clean m-ZrO2(-111), surface O atom (bonded to 2 Zr, and to Si of the adsorbate; 0.1 Å above the adsorbate-free surface's top heavy atom) beside intact adsorbed SiH(NMe2)3, adsorbate coverage of 0.75 per nm² / r2SCAN+rVV10 / shortest bond length O-Zr: 2.14 Å / longest bond length O-Zr: 2.32 Å / bond length O-Si (to the adsorbate): 1.70 Å